Simulation summary

Crystal & Case & Functional & Remark & Initial-state chemical shift of the O 1s binding energy from its mean in the defect-free film [eV] & O 1s binding energy shift in the initial-state approximation, relative to the same atom without the defect [eV] \\
\hline
low-density a-InGaZnO4 (ρ = 5.24 g/cm³) & O atom (bonded to 1 In, 1 Ga and 1 Zn; 2.75 Å from the defect) at an O vacancy (charge +2; the missing O was bonded to 1 Ga and 2 Zn; nearest metals Zn at 1.9 Å, Zn at 2.0 Å, Ga at 2.2 Å, Zn at 3.3 Å and Ga at 3.5 Å) & r2SCAN & not checked against measurements; a learned potential made the glass; without the cell's charged background, about 0.2 eV higher per unit of positive charge; with the core hole its sign may differ & 0.32 & 0.38 \\